Simulation summary

According to MS-B86bl, Al₂Co₄RuSi₃ [Amm2] (remark: doubtful: it includes the strain energy of another functional's geometry) has a formation energy referenced to the Cmmm phases of RuCo₄Al₅ and RuCo₄Si₅ of -70.73 meV per atom.